Simulation summary

crystal	case	method	remark	result
gaseous WFCl	name: chlorofluorotungsten	ωB97M-V without VV10//ωB97X-D3(BJ)	a ground state's spin is unsure	permanent dipole moment 0.62 D
amorphous Al2O3 with 7.2 OH per nm², carrying the product of O-H* + Mo(NMe2)4 → O-Mo(NMe2)3* + HNMe2	H2 adsorbed, 1.11 nm² cell, gas at 10 Pa	transition-state theory on ωB97M-V//r2SCAN+rVV10	not checked against measurements; a structure isn't fully relaxed; its electronic state is in doubt; one patch of a glass that a learned potential made; the precursor's own reaction is doubtful; the slab has a lower form	common logarithm of the fraction of sites occupied by the intact molecule at equilibrium at 250 °C, disregarding reactions -8.7
Nb(110) with 3.3 Cl per nm² on its terrace	etch step *NbCl3 + *Cl → NbCl4(g) (the Nb is an adatom, and takes Cl from the terrace), 1.23 nm² cell	RPBE//r2SCAN+rVV10	not checked against measurements; the open-shell product is less sure	ΔE$_{rxn}$ including desorption of the products 3.07 eV; desorption energy of the volatile product 2.88 eV
reaction Ru(cymene)(chd)* → Ru(chd)* + cymene* on Ru(0001) precovered with 10.1 H per nm²	1.59 nm² cell, chd: 1,3-cyclohexadiene, cymene: p-cymene	rev-vdW-DF2	this method missed its lab check on clean surfaces' barriers; the search may have missed a lower arrangement of the layer; the path may rise further; only an estimate, as no saddle converged	forward barrier E$_{a}$,fwd, referenced to the adsorbed reactant 0.97 eV
hexafluorobutadiene adsorbed on bare Rh(111)	coverage 1.01 per nm², intact	vdW-DF2	the same calculation in r2SCAN+rVV10 missed its lab check	ΔE$_{ads}$ (negative means binding) -1.57 eV
O at the Σ9 (114)[1-10] symmetric tilt grain boundary in bcc Mo	interstitial, 2.37 solute atoms per nm²	r2SCAN meta-GGA	-	nearest-neighbour O–Mo spacing (minimum) 2.06 Å; Bader partial charge on the O solute -1.23 e; segregation-induced normal expansion of the grain boundary, relative to the undecorated boundary 0.15 Å
amorphous InGaZnO_x (In/Ga/Zn molar ratio 4/2/3)	O atom (bonded to 2 In and 2 Zn; 3.24 Å from the defect) at an O vacancy holding one H (charge -1; as H on metal; the missing O was bonded to 2 In and 2 Zn; nearest metals In at 2.1 Å, Zn at 2.2 Å, Zn at 2.3 Å, In at 2.4 Å and In at 2.8 Å)	r2SCAN meta-GGA	such values missed their lab check; a learned potential made the glass; it may ionize in a larger cell; metals trap two of the electrons, and in HSE06 such forms are almost never as stable as charge +1	¹⁷O QCC (C_Q) -1.48 MHz; η$_{Q}$ 0.07
Cu(P(CH3)3)Cp adsorbed on Cu(111)	-	rev-vdW-DF2	-	ZPE change on adsorption -0.03 eV; total net Bader charge summed over the adsorbate atoms 0.09 e; change in work function due to adsorption of one adsorbate per 1.41 nm² -0.92 eV; top harmonic vibrational frequency of the adsorbed species 3129 cm-1
rebonded SB steps on clean Si(001)-(2×1)	reaction PH3(g) → PH2* + H* (dissociative adsorption) at the two atoms of the upper terrace's last dimer (bare Si and bare Si), 4.73 nm² cell	HSE06-D3(BJ)//r2SCAN+rVV10	r2SCAN+rVV10 missed its lab check on barriers; a bare dimer is flat rather than buckled in some state; a structure isn't fully relaxed; other bonds change too; the steps were kept buckled, though a level form with spins is lower in some methods	energy barrier of the reverse step 1.78 eV
MoO$_{2}$Cl$_{2}$ on the Mo/Si-terminated (110) surface of tetragonal MoSi$_{2}$	-	rev-vdW-DF2	-	max. Mo-O bond length (adsorbate) 1.92 Å
CaCu5-type YCu$_{5}$	(11-20) top surface, current in that plane and perpendicular to [0001], single crystal with fully diffuse surfaces	r2SCAN + a Boltzmann size-effect model	not checked against measurements; its bulk resistivity comes from a calculation that missed its lab check	resistivity of a 5 nm wide square wire at 295 K 40.3 μΩ cm; resistivity of a 10 nm wide square wire at 295 K 25.7 μΩ cm; resistivity of a 20 nm wide square wire at 295 K 18.4 μΩ cm
the Ti adatom on Si/Ti-terminated FeB-type TiSi(010)	ideal cut	GGA-PBEsol	not checked against measurements; its lowest form is Ti on Si's site plus Si adatom; uses lower magnetic states in which it wasn't relaxed; this ideal face wouldn't be stable in equilibrium	300 °C effective formation energy referred to the bulk crystal at stoichiometry 0.94 eV
zinc-blende ZnS	V$_\text{S}$–V$_\text{S}$, in its lowest form at each charge	HSE06 hybrid DFT	not checked against measurements	hydrostatic strain-induced shift in formation energy for charge state q = 0 at ΔV/V = -1.5% -227 meV; hydrostatic strain-induced shift in formation energy for charge state q = 0 at ΔV/V = +1.5% 178 meV; formation energy shift for q = 0 under +2% in-plane biaxial strain on (001), energetically preferred orientation 167 meV; formation energy at +1% strain under [110] uniaxial stress relative to the unstrained crystal, charge state 0, energetically most favourable orientation 20 meV
elementary step SiH$_{3}$N(C(CH$_{3}$)(NCH$_{3}$))(CH$_{3}$)* → SiH$_{2}$N(C(CH$_{3}$)(NCH$_{3}$))(CH$_{3}$)* + H* on NiSi(111) with mixed Ni/Si termination	-	RPBE//rev-vdW-DF2	not checked against measurements	reaction energy E$_{rxn}$, non-interacting separate adsorbates -0.82 eV
gaseous Ta(NH2)3	name: triamidotantalum	PBE0-D3(BJ)//ωB97X-D3(BJ)	not checked against measurements; more diffuse functions might bind the anion more; the ion is at best metastable	adiabatic electron affinity (AEA) 0.04 eV; VDE (anion) 0.13 eV
hydrolytic Si–N scission by liquid H2O in a SiF$_{3}$-NHSiH$_{3}$ cluster representing silicon nitride	3 further explicit waters, in pure water, associative path	r2SCAN-D4/SMD//B3LYP-D4	this method missed its lab check; ωB97M-V's Si-N barriers are far below those from measured etch rates	activation free energy at 25 °C (largest rise from the reactants or any earlier minimum) 23.8 kJ mol⁻¹; log10 of the pseudo-first-order Eyring rate constant per bond in s⁻¹ at 25 °C in pure water 8.6